According to HSE06 hybrid DFT, sulfur on the chlorine site (SCl) (site 1 of 2) in FrAuCl3 (space group I4/mmm) (1 in 24) (remark: doubtful: the cells may be in different spin or electronic states, so their differences needn't come from the stated change) has a calculated largest gap near EF of 0.960 eV, a calculated energy gap between occupied and unoccupied states of 0.960 eV and a largest on-site spin moment of 0.473 Bohr magnetons.

At the HSE06 hybrid DFT level, molybdenum on the chromium site (MoCr) in CrRh7 (space group Fm-3m) (1 in 4) shows a density of states within about 0.4 eV of the Fermi energy of 0.746 states/eV per atom, an electron spin polarization in an energy window around EF of 7.30 % and a largest on-site spin moment of 3.410 Bohr magnetons.

According to HSE06 hybrid DFT, Y4CoIrPd (space group P2/m) has an E_form of -0.56 eV atom⁻¹.

According to r2SCAN meta-GGA, Fr2NiH3F (space group Fmm2) has an E_form of -0.80 eV atom⁻¹.

At the DFT (PBEsol) level, MgCdRh8Zn4Ge2 (space group I4/mmm) shows a density of states within about 0.4 eV of the Fermi energy of 0.350 states/eV per atom, a Voigt–Reuss–Hill shear modulus of 85.37 GPa, an E_VRH of 222.8 GPa, a highest Γ-point phonon frequency of the simulation cell of 321.1 cm⁻¹, an enthalpy of mixing ΔH_mix from the P4/mmm end members MgRh4Zn2Ge and CdRh4Zn2Ge of 1.533 meV per atom and a Poisson's ratio νH in the Hill approximation of 0.305.

At the HSE06 hybrid DFT level, neutral interstitial oxygen (O_i) in In4GaAlN6 (space group P3) (36-atom cell) shows a calculated largest gap near EF of 1.642 eV and a calculated energy gap between occupied and unoccupied states of 1.642 eV.

At the MS0 level, HfTiRu (space group Cmcm) (remark: doubtful: it includes the strain energy of another functional's geometry) shows an enthalpy of mixing ΔH_mix from the I4/mmm end members Hf2Ru and Ti2Ru of 20.96 meV per atom.

According to WC, the (100) face of Zr2Co2Sn (space group Cmmm) (7.7 Å film) has a density of states within about 0.2 eV of the Fermi energy of 0.790 states/eV per atom.

According to HSE06 hybrid DFT, a neutral Ag vacancy in Ba4AgZn3 (space group Pmm2) (32-atom cell, from the pure elements) (remark: doubtful: it includes the strain energy of another functional's geometry) has a formation energy of 0.84 eV.

At the PET-OMat-S (machine-learned potential) level, Ta2Nb2Ru5Co (space group Cm) shows a compression modulus of 242 GPa.

According to vdW-DF3-opt2, the (001) face of Hf2NiC (space group Cmcm) (8.4 Å film) (remark: doubtful: it includes the strain energy of another functional's geometry) has a surface formation energy of 2.79 J/m^2.

According to r2SCAN meta-GGA, the (100) face of KPdH (space group Cmcm) (13.6 Å film) has an electron affinity (EA) of 2.43 eV.

At the DFT (PBEsol) level, Zr3Pt2AuAl3 (space group P-62m) shows an E_form of -0.90 eV atom⁻¹.

According to HSEsol, the (010) surface of HgZnS2 (space group Pmc21) (6.9 Å film) has an ionization energy of 6.34 eV.

According to HSE06 hybrid DFT, the (010) surface of AuCu4 (space group Immm) (5.3 Å film) has a calculated electronic band gap of 0.00 eV.

At the HSE06 hybrid DFT level, Mn4GeS8 (space group F-43m) (remark: doubtful: it includes the strain energy of another functional's geometry) shows an E_form of -0.59 eV atom⁻¹.

At the HSE06 hybrid DFT level, a sheet of MnPd2O6 (space group P-31m) (2 layers) shows a direction-averaged hole mass mh (harmonic mean) of 2.160 m₀ and a largest on-site spin moment of 2.829 Bohr magnetons.

At the DFT (PBEsol) level, a (110) film of TaNbVW (about 11 Å thick, with Hf for the outermost Nb) shows a density of states within about 0.2 eV of the Fermi energy of 1.296 states/eV per atom.

At the SOGGA level, Zr2NiZn3 (space group P6_3/mmc) shows a density of states within about 0.4 eV of the Fermi energy of 0.875 states/eV per atom.

At the HISS+SOC level, RbNaZnS2 (space group C2/c) shows a calculated lowest direct band-gap energy E_dir of 3.866 eV and a direction-averaged hole mass mh (harmonic mean) of 1.008 m₀.

According to rVV10, bromine on the selenium site (Br_Se) in W3VS7Se (space group P3m1) (1 in 4) has an energy of substitution of 0.59 eV.

At the MACE-MPA-0 (machine-learned potential) level, CrIr5 (space group Amm2) shows a volume per atom of 14.0 Å³/atom.

At the DFT-LDA level, a sheet of HfTeHI (space group R3m) (1 layer) (remark: doubtful) shows an electron affinity (EA) of 2.61 eV.

According to DFT (PBEsol), the (110) face of Y5Cu4Al (space group P4/mmm) (9.7 Å film) has a surface formation energy of 1.21 J/m^2.

According to vdW-DF3-opt2, a neutral Zr vacancy (12-fold site) in Zr4N (space group Pm-3m) (40-atom cell, N-rich) (remark: doubtful) has a formation energy of 1.28 eV.

According to DFT (PBEsol), CaLaZn (space group I4mm) has a density of states within about 0.2 eV of the Fermi energy of 0.817 states/eV per atom, an avg. Fermi velocity vF of 2.912 10⁵ m/s, a Voigt–Reuss–Hill shear modulus of 21.35 GPa, an E_VRH of 52.44 GPa, a stiffness matrix element C11 of 58.39 GPa and a stiffness matrix element C12 of 15.43 GPa.

At the SevenNet-0 (machine-learned potential) level, YSeF (space group P-6m2) shows a stiffness matrix element C44 of 29.09 GPa and a Poisson's ratio νH in the Hill approximation of 0.329.

According to PET-OMat-S (machine-learned potential), indium on the silicon site (InSi) (4-fold site) in Co3Si7 (space group Im-3m) (1 in 28) has an energy of substitution of 0.75 eV.

At the HSE06+D3(BJ) level, Ga2AlInTeSeS2 (space group Cm) shows a calculated electronic band gap of 1.65 eV.

At the r2SCAN meta-GGA level, the (11-20) face of YScAu2Ge2 (space group P3m1) (6.5 Å film) shows a density of states within about 0.2 eV of the Fermi energy of 0.345 states/eV per atom.

At the DFT-LDA level, RhNiCu4 (space group P4/mmm) shows a stiffness matrix element C33 of 251.6 GPa, a stiffness matrix element C44 of 128.3 GPa, a Poisson's ratio νH in the Hill approximation of 0.350, a polycrystalline longitudinal sound velocity of 5.639 km s⁻¹, a speed of sound (shear waves, polycrystal) of 2.709 km s⁻¹ and an elastic-constant Debye temperature TD of 405.1 K.

According to r2SCAN meta-GGA, the (110) face of TiTaMnIr (space group F-43m) (4.3 Å film) (remark: doubtful) has a work function φ of 4.48 eV.